According to DFT-PBEsol, LiSnNO (Pca21) has a lattice parameter along the a axis of 5.766 Å, a unit-cell edge length b of 6.727 Å, a length of lattice vector c of 5.340 Å, a mass density of 4.992 g cm⁻³, a nearest-neighbor distance averaged over all atoms of 1.975 Å and an average distance from Sn to its 4 nearest neighbors of 2.042 Å.